Simulation summary

Compound  System  Method  Remark  Mean Z*_aa(La) [e]  Mean La BEC along b [e]  ⟨Z*_cc⟩ of La [e]  Mean Z*_aa(Sc) [e]  Mean Sc BEC along b [e]  ⟨Z*_cc⟩ of Sc [e]
LaScO3 crystallized in a perovskite lattice  epitaxial (001) film, -2% in-plane biaxial strain, P21/m symmetry, axes a_pc ≤ b_pc  PBEsol on r²SCAN+rVV10 geometries  not checked against measurements  4.28  3.98  4.37  4.14  4.09  3.95